{"formula": "reaction 2 Ni(EtCp)2(g) + 3 Al(C2H5)3(g) → Ni2Al3(s) + 4 cyclo[C(CHCH3)CHCHCHCH](g) + 9 C2H4(g) + 13/2 H2(g)", "xc": "RPBE//rev-vdW-DF2", "remark": "this method missed its lab check, putting depositions too far uphill", "reaction energy (electronic) [eV]": 6.09, "Δ_rG at 200 °C, p_i = 1 bar for every gas [eV]": -4.84, "Δ_rG at 300 °C, p_i = 1 bar for every gas [eV]": -6.74, "Δ_rG at 400 °C, p_i = 1 bar for every gas [eV]": -8.62}
{"formula": "the reaction Ni(acac)2(g) + SiH3N(CH3)2(g) → NiSi(s) + 2 Hacac(g) + CH3NCH2(g) + H2(g)", "case": "Hacac: acetylacetone (enol), acac: acetylacetonate", "xc": "RPBE//rev-vdW-DF2", "remark": "this method missed its lab check, putting depositions too far uphill", "reaction energy (electronic) [eV]": -0.37, "Δ_rG at 200 °C, p_i = 1 bar for every gas [eV]": -1.90, "Δ_rG at 300 °C, p_i = 1 bar for every gas [eV]": -2.19, "Δ_rG at 400 °C, p_i = 1 bar for every gas [eV]": -2.47}
{"formula": "reaction WH2Cp2(g) + 26 O3(g) → W(s) + 10 CO2(g) + 26 O2(g) + 6 H2O(g)", "xc": "rev-vdW-DF2", "remark": "this method missed its lab check, putting depositions too far uphill", "reaction energy (electronic) [eV]": -89.52, "Δ_rG at 200 °C, p_i = 1 bar for every gas [eV]": -99.32, "Δ_rG at 300 °C, p_i = 1 bar for every gas [eV]": -101.50, "Δ_rG at 400 °C, p_i = 1 bar for every gas [eV]": -103.62}
{"formula": "reaction Ni(CH2CHCH2)Cp(g) + 88/5 O3(g) → Ni(s) + 8 CO2(g) + 17/5 H2(g) + 88/5 O2(g) + 8/5 H2O(g)", "xc": "rev-vdW-DF2", "remark": "this method missed its lab check, putting depositions too far uphill", "reaction energy (electronic) [eV]": -59.73, "Δ_rG at 200 °C, p_i = 1 bar for every gas [eV]": -67.76, "Δ_rG at 300 °C, p_i = 1 bar for every gas [eV]": -69.40, "Δ_rG at 400 °C, p_i = 1 bar for every gas [eV]": -71.00}
{"formula": "reaction Hf(CH3O)(MeCp)2(CH3)(g) + 1/2 Si2Cl6(g) → HfSi(s) + 2 cyclo[C(CH2)CHCHCHCH](g) + CO(g) + 1/2 H2(g) + CH4(g) + 3 HCl(g)", "xc": "optB88-vdW//rev-vdW-DF2", "remark": "this method missed its lab check, putting depositions too far uphill", "reaction energy (electronic) [eV]": 7.96, "Δ_rG at 200 °C, p_i = 1 bar for every gas [eV]": 3.29, "Δ_rG at 300 °C, p_i = 1 bar for every gas [eV]": 2.45, "Δ_rG at 400 °C, p_i = 1 bar for every gas [eV]": 1.62}
{"formula": "reaction Mo(N(CH3)2)4(g) + 2 SiH3CH3(g) → MoSi2(s) + 4 CH3NCH2(g) + 5 H2(g) + 2 CH3(g)", "xc": "r²SCAN+rVV10//rev-vdW-DF2", "remark": "this method missed its lab check, putting depositions too far uphill", "reaction energy (electronic) [eV]": 6.06, "Δ_rG at 200 °C, p_i = 1 bar for every gas [eV]": -0.08, "Δ_rG at 300 °C, p_i = 1 bar for every gas [eV]": -1.15, "Δ_rG at 400 °C, p_i = 1 bar for every gas [eV]": -2.24}
{"formula": "reaction TiBr4(g) + 4 SiH3CH3(g) → TiSi2(s) + 2 SiBr2(g) + 4 H2(g) + 4 CH4(g), per TiBr4 consumed", "xc": "optB88-vdW//rev-vdW-DF2", "remark": "this method missed its lab check, putting depositions too far uphill", "reaction energy (electronic) [eV]": 1.96, "Δ_rG at 200 °C, p_i = 1 bar for every gas [eV]": -0.74, "Δ_rG at 300 °C, p_i = 1 bar for every gas [eV]": -1.29, "Δ_rG at 400 °C, p_i = 1 bar for every gas [eV]": -1.85}
{"formula": "reaction Ir(CH2CHCH2)(CO)3(g) + 1/4 O2(g) → Ir(s) + CH2CCH2(g) + 3 CO(g) + 1/2 H2O(g)", "xc": "RPBE//rev-vdW-DF2", "remark": "this method missed its lab check, putting depositions too far uphill", "reaction energy (electronic) [eV]": 1.89, "Δ_rG at 200 °C, p_i = 1 bar for every gas [eV]": -0.59, "Δ_rG at 300 °C, p_i = 1 bar for every gas [eV]": -1.05, "Δ_rG at 400 °C, p_i = 1 bar for every gas [eV]": -1.51}
{"formula": "reaction 3 Al(CH3CH(CH2)CH3)3(g) + Cu(acac)2(g) → CuAl(s) + 2 Al(CH3CH(CH2)CH3)2(acac)(g) + 5 CH3C(CH2)CH3(g) + 5/2 H2(g)", "case": "acac: acetylacetonate", "xc": "RPBE//rev-vdW-DF2", "remark": "this method missed its lab check, putting depositions too far uphill", "reaction energy (electronic) [eV]": -2.57, "Δ_rG at 200 °C, p_i = 1 bar for every gas [eV]": -6.88, "Δ_rG at 300 °C, p_i = 1 bar for every gas [eV]": -7.64, "Δ_rG at 400 °C, p_i = 1 bar for every gas [eV]": -8.41}
{"formula": "reaction Ru(tmm)(CO)3(g) + Al(CH3)3(g) → RuAl(s) + 2 CH3CCH(g) + 3 CO(g) + 3/2 H2(g) + CH4(g)", "case": "tmm: trimethylenemethane", "xc": "RPBE//rev-vdW-DF2", "remark": "this method missed its lab check, putting depositions too far uphill", "reaction energy (electronic) [eV]": 3.92, "Δ_rG at 200 °C, p_i = 1 bar for every gas [eV]": -0.10, "Δ_rG at 300 °C, p_i = 1 bar for every gas [eV]": -0.84, "Δ_rG at 400 °C, p_i = 1 bar for every gas [eV]": -1.56}
{"formula": "reaction Cu(P(CH3)3)Cp(g) + 15/2 N2O(g) → Cu(s) + P(CH3)3(g) + 5 CO(g) + 15/2 N2(g) + 5/2 H2O(g)", "xc": "optB88-vdW//rev-vdW-DF2", "remark": "this method missed its lab check, putting depositions too far uphill", "reaction energy (electronic) [eV]": -13.80, "Δ_rG at 200 °C, p_i = 1 bar for every gas [eV]": -20.03, "Δ_rG at 300 °C, p_i = 1 bar for every gas [eV]": -21.19, "Δ_rG at 400 °C, p_i = 1 bar for every gas [eV]": -22.35}
{"formula": "reaction Co(iPr-amd)2(g) + 17/10 SiH4(g) → Co(s) + 17/10 SiH3N(C(CH3)(NCH(CH3)2))(CH(CH3)2)(g) + 1/4 CH3CH2CH3(g) + 3/5 HCN(g) + 21/20 CH4(g)", "case": "iPr-amd: N,N'-diisopropylacetamidinate", "xc": "r²SCAN+rVV10//rev-vdW-DF2", "remark": "this method missed its lab check, putting depositions too far uphill", "reaction energy (electronic) [eV]": -1.47, "Δ_rG at 200 °C, p_i = 1 bar for every gas [eV]": -2.23, "Δ_rG at 300 °C, p_i = 1 bar for every gas [eV]": -2.40, "Δ_rG at 400 °C, p_i = 1 bar for every gas [eV]": -2.57}